Computed values

crystal, symmetry, system, method, remark, result
rhombohedral Bi2Sb2Te3, R-3m, "lead at the bismuth position (PbBi), 1 in 8", DFT-r2SCAN, doubtful, lattice constant c 43.38 Å
SnTe2, P63mc, -, optB86b-vdW, -, density of states within about 0.4 eV of the Fermi level 0.541 states/eV per atom
Mo2Ge3, C2/m, -, MACE-MPA-0 (machine-learned potential), -, shear modulus (Hill average) 56.13 GPa; Young's modulus (Hill average) 148.0 GPa; Poisson's ratio (Hill average) 0.319; longitudinal speed of sound in a polycrystal 5.142 km/s; transverse speed of sound in a polycrystal 2.653 km/s; elastic Debye temperature 343.5 K
monoclinic TaMo3Se2S4Te2, Cm, -, r2SCAN+D3(BJ), -, density 6.699 g/cm³; mean distance to the nearest neighbour 2.482 Å; lattice constant a 26.79 Å; lattice constant b 3.291 Å; lattice constant c 5.749 Å; β of the conventional cell 98.86 °
trigonal AgZnGa, P3m1, "(11-20) facet, 7.3 Å film", r2SCAN+D3(BJ)-ATM, -, density of states within about 0.2 eV of the Fermi level 0.378 states/eV per atom
monoclinic Ga7P2As2Sb3, Cm, -, DFT-HSE06, -, theoretical widest gap near the Fermi level 0.658 eV; theoretical gap between filled and empty levels 0.658 eV
ScCuSSe, C2/m, "(100) surface, 18.6 Å film", PET-OMat-S (machine-learned potential), -, surface energy 0.29 J/m2
hexagonal Ti4SnPN2, P-6m2, -, DFT-PBEsol, -, volume 12.9 Å³/atom
TiS, P-6m2, "Sc substituting for Ti, 1 in 18", DFT-HSE06, doubtful: it includes the strain energy of another functional's geometry, substitution energy -0.25 eV
orthorhombic InGa3PAs3, Amm2, -, DFT-HSE06, -, theoretical widest gap near the Fermi level 0.846 eV; theoretical gap between filled and empty levels 0.846 eV
trigonal TiSi3C4, P3m1, "tantalum at the titanium position (TaTi) (site 2 of 2), 25% Ta", DFT-HSE06, -, theoretical gap between filled and empty levels 0.000 eV
orthorhombic Al5P4Sb, Imm2, -, PBEsol+D3, -, hole mass (harmonic mean over directions) 0.337 m_e
TiPdNiGa, F-43m, -, DFT-PBEsol, without LO-TO splitting, highest zone-center phonon 230 cm-1
cubic NaBi2, Fd-3m, "potassium at the sodium position (KNa), 25% K", DFT-PBEsol, doubtful, density of states within about 0.4 eV of the Fermi level 0.411 states/eV per atom
tetragonal V5RhPt4, P4/mmm, -, AM05, -, density of states within about 0.2 eV of the Fermi level 0.805 states/eV per atom
β-W-type Nb3In, -, "molybdenum at the niobium position (MoNb), 1 in 24", DFT-PBEsol, -, density of states within about 0.4 eV of the Fermi level 1.276 states/eV per atom
LaYAg2, P4/mmm, -, DFT-PBEsol, -, bulk modulus 66 GPa
monoclinic Mg2Zn3Se2Te3, Cm, "indium at the zinc position (InZn) (site 1 of 3), 1 in 9", DFT-r2SCAN, -, substitution energy 1.32 eV
ilmenite-type LiNbO3, R-3, "Pd substituting for Li, 1 in 8", DFT-r2SCAN, -, net spin moment of the cell 1 μB; largest spin moment on one atom 0.814 μB
monoclinic RuPd3Ge4, Pm, -, vdW-DF-cx, -, volume 15.8 Å³/atom
K2MnSe2, Ibam, "Cu substituting for Mn, 1 in 6", DFT-r2SCAN, not the ground state, net spin moment of the cell 24 μB; largest spin moment on one atom 4.413 μB
tetragonal RbSrSb, P4/nmm, -, vdW-DF2, -, formation energy -0.95 eV/atom
M-type LuTaO4, C2/c, "Sb substituting for Lu, 1 in 4", HISS, -, theoretical widest gap near the Fermi level 4.406 eV; theoretical gap between filled and empty levels 4.406 eV
monoclinic Ru5Rh2Al7, P2/m, "cobalt at the rhodium position (CoRh), 1 in 4", DFT-PBEsol, -, substitution energy 1.14 eV
orthorhombic MgY3Pd2CuAl2, Amm2, "(110) facet, 7.5 Å film", DFT-PBEsol, -, density of states within about 0.2 eV of the Fermi level 0.687 states/eV per atom
MnCr2TaO8, -, "(010) surface slab, about 10 Å thick (on the ordered crystal's own axes), with S for the outermost O", DFT-r2SCAN, "doubtful: the cells may differ in a second way, such as a distortion that only some of them made, so their differences needn't come from the stated change", magnetic moment 0.78 μB/atom
rhombohedral BaIr2PdGa4, R-3m, "(11-20) facet, 10.6 Å film", DFT-PBEsol, -, work function 3.93 eV
orthorhombic BaCu2HfSe4, I222, -, r2SCAN+SOC, -, electron effective mass 0.55 m_e
In2GeSTe2, I4mm, "As substituting for S, 1 in 5", SevenNet-l3i5 (machine-learned potential), -, substitution energy 0.51 eV
tetragonal thallium periodate, I4_1/a, "(001) facet, 12.6 Å film", DFT-r2SCAN, -, ionization potential 7.56 eV
rhombohedral Cu2NiAu3Ag3In6, R3, -, PET-OMat-S (machine-learned potential), -, transverse speed of sound in a polycrystal 1.246 km/s; elastic Debye temperature 154.9 K
monoclinic Sr3Cu2Sn7, P2/m, -, DFT-r2SCAN, -, lattice constant a 4.655 Å; lattice constant b 4.775 Å; lattice constant c 14.53 Å